Simulation summary

At the r2SCAN+U level, rhombohedral Ba3 Ni1 O4 (R-3) shows a % change in a per 1% change in cell volume of 0.26 and a per cent change in c-axis length for a unit-cell volume change of 1 per cent of 0.49.
At the r2SCAN+rVV10 level, trigonal Bi1 Ge1 Te3 (P-31m) shows a % change in a per 1% change in cell volume of 0.15 and a per cent change in c-axis length for a unit-cell volume change of 1 per cent of 0.69.
According to r2SCAN meta-GGA, orthorhombic Ga1 Pd1 Sc1 (Pnma) has a % change in a per 1% change in cell volume of 0.64, a per cent change in b-axis length for a unit-cell volume change of 1 per cent of 0.20 and a per cent change in c-axis length for a unit-cell volume change of 1 per cent of 0.16.
At the r2SCAN meta-GGA level, orthorhombic O5 Y2 Zr1 (Pnma) shows a % change in a per 1% change in cell volume of 0.36, a per cent change in b-axis length for a unit-cell volume change of 1 per cent of 0.24 and a per cent change in c-axis length for a unit-cell volume change of 1 per cent of 0.40.